Compound	Case	Functional	Remark	⟨E⟩ − E_VBM of the lowest minority-spin W d conduction-band level [eV]	Onset of the lowest minority-spin W d-derived states in the conduction band above the VBM [eV]	E_top(lowest minority-spin W d, CB) − E_VBM [eV]	Occupation of the lowest W d level in the conduction band in the minority-spin channel [%]	W-projected weight of the lowest spin-minority W d state in the conduction band [%]
MgZnO2 in space group Pmc2₁ doped to 2.6×10²¹ cm⁻³ with W on the Zn sublattice (12.5% of sites)	ordered alloy, neutral dopant supercell, cell not relaxed after doping (undoped r2SCAN lattice), m site, no spin-orbit	LAK on r2SCAN geometries	not checked against measurements; the host is distorted throughout the cell; another form is close in energy, and other methods may prefer it; the valence band edge is ill-defined	5.31	4.68	6.14	0.0	61